Simulation summary

## LaRe2Si2 (Imma)
DFT-r2SCAN results
real relative permittivity (n² − k²) at 633 nm: 15
imaginary permittivity ε″ at 633 nm: 19

## Sc$_{3}$CoGa$_{3}$Si$_{2}$ (P-62m, No. 189)
DFT-r2SCAN results
real relative permittivity (n² − k²) at 633 nm: 12
imaginary permittivity ε″ at 633 nm: 23

## Pd$_{3}$Ga$_{7}$ (Im-3m, No. 229)
DFT-r2SCAN results
real relative permittivity (n² − k²) at 633 nm: -11
imaginary permittivity ε″ at 633 nm: 29

## Mg$_{2}$Au$_{4}$Sn (C2/m, No. 12)
DFT-r2SCAN results
real relative permittivity (n² − k²) at 633 nm: -24
imaginary permittivity ε″ at 633 nm: 22